Simulation summary

r²SCAN+rVV10 gives Cd7ZnTe8(110) surface [F-43m] (top layer Te, then Cd4Te2, from the bulk band edges) an electron affinity χ of 4.3 eV.

r²SCAN predicts that the neutral molybdenum vacancy (V(Mo)) in C15 ZrMo2 [Fd-3m] (Mo-rich) has a formation energy E_f of 3.5 eV.